B-Ta2O5 [C2/c] was studied in r2SCAN meta-GGA, where its ρ equals 8.75 g/cm^3, its decomposition energy (negative if stable) equals -112 meV per atom and its energy of cohesion equals 7.35 eV per atom. As measured, Ta2O5 (phase not stated) has a density of 8.02 g/cm³. As measured, Ta2O5 (rhombic) has a cohesive energy of 7.1745 eV per atom (0 K).